When a vacancy on the oxygen sublattice in tetragonal rutile tin(IV) oxide (charge +1, spin 1/2, about C2v symmetry, nucleus: Sn with 6 O at 2.05 to 2.09 Å, 3.7 Å from the atom with the most spin, mean of 4 alike) is calculated with DD-PBE0 on HSE06 geometries (remark: the isotropic part lacks core polarization), the isotropic ¹¹⁹Sn hyperfine coupling constant A_iso is -238 MHz and the anisotropic ¹¹⁹Sn hyperfine coupling constant b (A∥ = a + 2b) is -3.43 MHz. When Sn on Si's site next to Zn on Si's site in diamond cubic Si (Fd-3m) (charge -1, spin 1/2, about C3v symmetry, nucleus: Sn with 3 Si at 2.53 to 2.54 Å and 1 Zn at 2.66 Å, part of the defect and with the most spin) is calculated with DD-PBE0 on HSE06 geometries (remark: the isotropic part lacks core polarization), the isotropic ¹¹⁹Sn hyperfine coupling constant A_iso is -1304 MHz and the anisotropic ¹¹⁹Sn hyperfine coupling constant b (A∥ = a + 2b) is -287 MHz.